Q: What does r2SCAN with semicore states give for an O atom (bonded to 3 In at 2.12 to 2.23 Å) in amorphous In<sub>2</sub>O<sub>3</sub> (defect-free, quenched sample 7) (remark: such values missed their lab check; a learned potential made the glass)?
A: The NQCC C_Q for ¹⁷O is 2.79 MHz.

Task: estimate the HSE06 on r2SCAN geometries result for an O atom (bonded to 1 Ga and 2 Zn; 2.80 Å from the defect) at an O vacancy with one H 2.2 Å away (charge -1; as H on metal; the missing O was bonded to 2 Ga and 1 Zn; the metals nearest to the vacant site are Ga at 1.6 Å, Zn at 1.7 Å, Ga at 2.7 Å, Zn at 3.1 Å and Zn at 3.2 Å) in amorphous InGaZnO_x (In/Ga/Zn molar ratio 1/1/2) (remark: such values missed their lab check; a learned potential made the glass; metals trap two of the electrons, and in HSE06 such forms are almost never as stable as charge +1; includes a lasting rearrangement of the glass).
Answer: NQCC C_Q for ¹⁷O 5.30 MHz

Q: What does r2SCAN give for an O atom (bonded to 2 In and 2 Ga; 3.45 Å from the defect) at interstitial H (charge +1; as a hydroxyl; nearest metals Ga at 2.5 Å, In at 2.6 Å, Ga at 2.7 Å, In at 2.9 Å and Ga at 2.9 Å) in amorphous InGaZnO_x (In/Ga/Zn molar ratio 2/3/1) (remark: such values missed their lab check; a learned potential made the glass)?
A: The NQCC C_Q for ¹⁷O is 2.37 MHz and the η<sub>Q</sub> is 0.60.

Task: estimate the HSE06 on r2SCAN geometries result for an O atom (bonded to 1 In and 2 Ga; 2.93 Å from the defect) at interstitial H (charge +1; as a hydroxyl; nearest metals Ga at 2.4 Å, Ga at 2.4 Å, Ga at 2.4 Å, In at 2.8 Å and In at 2.9 Å) in amorphous oxide of In and Ga in the atomic ratio 2:1 (remark: such values missed their lab check; a learned potential made the glass).
Answer: NQCC C_Q for ¹⁷O 4.69 MHz

Task: estimate the HSE06 on r2SCAN geometries result for an O atom (bonded to 1 Ga and 2 Zn; 1.68 Å from the defect) at an O vacancy holding two H (charge +2; as one H on metal and a hydroxyl; the missing O was bonded to 2 Ga and 2 Zn; nearest metals Zn at 1.5 Å, Ga at 1.9 Å, Zn at 2.2 Å, Ga at 2.3 Å and Ga at 3.3 Å) in amorphous InGaZnO_x (In/Ga/Zn molar ratio 1/3/2) (remark: such values missed their lab check; a learned potential made the glass; the sign means little, as η is near 1).
Answer: NQCC C_Q for ¹⁷O 3.81 MHz

Task: estimate the r2SCAN result for an O atom (bonded to 3 Ga; to 1 In and 3 Ga without the defect; 2.37 Å from the defect) at an O vacancy holding two H (charge +2; as one H on metal and a hydroxyl; the missing O was bonded to 3 Ga; nearest metals Ga at 2.0 Å, Ga at 2.1 Å, Ga at 2.3 Å, Ga at 2.8 Å and Ga at 3.1 Å) in amorphous oxide of In and Ga in the atomic ratio 1:2 (remark: such values missed their lab check; a learned potential made the glass).
Answer: NQCC C_Q for ¹⁷O 5.01 MHz and η<sub>Q</sub> 0.62

Task: estimate the LAK on r2SCAN geometries result for an O atom (bonded to 2 Ga and 2 Zn at 1.86 to 2.17 Å) in amorphous oxide of Ga and Zn in the atomic ratio 1:5 (defect-free, quenched sample 6) (remark: such values missed their lab check; a learned potential made the glass).
Answer: NQCC C_Q for ¹⁷O 3.63 MHz

Task: estimate the LAK on r2SCAN geometries result for an O atom (bonded to 2 In and 2 Zn; 3.01 Å from the defect) at an O vacancy holding one H (charge -1; as H on metal; the missing O was bonded to 2 In and 2 Zn; nearest metals Zn at 1.8 Å, In at 2.3 Å, In at 2.4 Å, Zn at 2.7 Å and Zn at 3.6 Å) in amorphous oxide of In and Zn in the atomic ratio 1:5 (remark: such values missed their lab check; a learned potential made the glass; it may ionize in a larger cell; metals trap two of the electrons, and in HSE06 such forms are almost never as stable as charge +1; the sign means little, as η is near 1).
Answer: NQCC C_Q for ¹⁷O 2.10 MHz